DFT results

## clean Rh(111) surface, surface Rh atom (bonded to 9 Rh, and to C and Co of the adsorbate; 0.1 Å above the adsorbate-free surface's top heavy atom) beside the adsorbed product of the step CoCp(CO)2 → Co(C5H5)(CO)* + CO*, surface coverage 1.01 nm⁻²
r2SCAN ΔSCF on r2SCAN+rVV10 geometries results
remark: its lab check passed, but had no case like this; the product may have lower forms
EB(Rh 3d5/2) (EF = 0, calibrated to one experimental line): 307.05 eV
Rh 3d5/2 core-level shift with respect to the substrate line: -0.17 eV
Rh 3d5/2 core-level shift excluding final-state screening, relative to the same line of the substrate: -0.34 eV
relaxation contribution to the Rh 3d5/2 chemical shift with respect to the substrate peak: 0.17 eV